When Ru<sub>4</sub>Ir<sub>4</sub>Ni (No. 139) is calculated with DFT (PBEsol), the density of states within about 0.2 eV of the Fermi level is 0.866 states/eV per atom.
We ran r2SCAN meta-GGA on the Ta<sub>2</sub>WGe<sub>3</sub>Si<sub>3</sub> (001) surface (No. 5) (6.6 Å slab) and found that its density of states within about 0.2 eV of the Fermi level is 0.630 states/eV per atom.
We ran DFT (PBEsol) on Ti3Ni2Si4 (C2/m) and found that its density of states within about 0.2 eV of the Fermi level is 0.451 states/eV per atom, its shear modulus (Hill average) is 78.05 GPa, its Young's modulus (Hill average) is 202.5 GPa, its Poisson's ratio (Hill average) is 0.297, its longitudinal speed of sound in a polycrystal is 7.236 km/s and its transverse speed of sound in a polycrystal is 3.887 km/s.
When a (110) thin film of RhPt<sub>4</sub> (approximately 9 Å thick, {210} in cubic notation) is calculated with r2SCAN meta-GGA, the density of states within about 0.2 eV of the Fermi level is 1.568 states/eV per atom.
We ran vdW-DF on SrScPd2Al (I-4m2) and found that its density of states within about 0.2 eV of the Fermi level is 0.697 states/eV per atom.
We ran mBEEF on Y<sub>3</sub>PdCu<sub>2</sub> (No. 123) and found that its density of states within about 0.2 eV of the Fermi level is 0.698 states/eV per atom.
We ran r2SCAN meta-GGA on the Pd<sub>2</sub>B (010) surface (No. 58) (5.1 Å slab) (remark: doubtful) and found that its density of states within about 0.2 eV of the Fermi level is 0.465 states/eV per atom.
When a (110) film of TiNbMnRu (about 9 Å thick, with Co for the outermost Mn) is calculated with DFT (PBEsol) (remark: doubtful), the density of states within about 0.2 eV of the Fermi level is 0.743 states/eV per atom.